Q: What does r2SCAN+rVV10 give for K2TcI6 (P2_1/c)?
A: The theoretical density is 4.53 g/cm3, the energy above the lowest-energy combination of other phases is -29 meV/atom and the atomization energy per atom is 2.81 eV/atom.

Q: What does r2SCAN+rVV10 give for orthorhombic perovskite BaHfS3?
A: The theoretical density is 5.62 g/cm3, the energy above the lowest-energy combination of other phases is -28 meV/atom and the atomization energy per atom is 5.79 eV/atom.